{"compound": "uranium metal", "space_group": "Fm-3m", "system": "(111) slab", "method": "GGA-PBE", "surface energy [J/m2]": 1.6}
{"compound": "CaPb(OH)4", "space_group": "P2/m", "system": "(100) slab", "method": "r²SCAN+rVV10", "surface energy [J/m2]": 0.2}
{"compound": "BaAg2Al2", "space_group": "I4/mmm", "system": "(001) surface", "method": "GGA-PBE", "surface energy [J/m2]": 0.7}
{"compound": "La2PtAu", "space_group": "Fm-3m", "system": "(211) slab", "method": "r²SCAN+rVV10", "surface energy [J/m2]": 1.0}